First-principles data

[RPBE//rev-vdW-DF2] Ir(CH2CHCH2)(CO)3(ads) → Ir(CH2CHCH)(CO)3(ads) + H(ads) on Ir(211) at a CO precoverage of 7.7 nm⁻², lateral cell area: 1.82 nm² (remark: an adsorbed state may be short-lived; it may split as it lands; only an estimate, as no saddle converged; the reactant is unbound in this method, so this means little): E_TS − E_IS, with the adsorbed reactant as initial state = 0.88 eV
[rev-vdW-DF2] surface step Mo(CO)6* → Mo(CO)5* + CO* on Si-terminated tetragonal MoSi2(112) with a preadsorbed I coverage of 4.8 nm⁻², lateral cell area: 1.65 nm² (remark: this method missed its lab check on clean surfaces' barriers): E_TS − E_IS, with the adsorbed reactant as initial state = 1.32 eV, transition-state level on the energy profile, with the gas-phase reactant as zero = 0.95 eV